Calculated properties

- ScAgGa (P31m), copper atom occupying a silver lattice site (Cu(Ag)) (next to 3 Ga and 6 Sc), 1 in 9: PBEsol substitution energy -0.11 eV
- ZrTaCo4 (F-43m): HSE06 density of states within about 0.4 eV of the Fermi level 0.524 states/eV per atom, spin polarisation near the Fermi level 39.13 %, largest spin moment on one atom 1.842 μB